When Ni2AgIn in P-3m1 is calculated with SG4, the DOS near EF (about ±0.4 eV) is 0.895 states/eV per atom.
When a neutral Al antisite on the Si site in La3PdAl3Si2 in P31m (simulation box of 27 atoms) is calculated with OFR2, the DOS near EF (about ±0.4 eV) is 0.488 states/eV per atom.
We ran r2SCAN+rVV10 on a Ni atom occupying a Pt lattice site in Ir2Pt in I4/mmm (on 1 of 9 sublattice sites) and found that its DOS near EF (about ±0.4 eV) is 1.102 states/eV per atom, its degree of spin polarisation around EF is 0.56 % and its largest atomic spin magnetic moment is 0.935 Bohr magnetons.
When Fe7Co5Pd2 in P4/mmm is calculated with HSE06, the DOS near EF (about ±0.4 eV) is 0.281 states/eV per atom, the degree of spin polarisation around EF is -21.13 % and the largest atomic spin magnetic moment is 3.490 Bohr magnetons.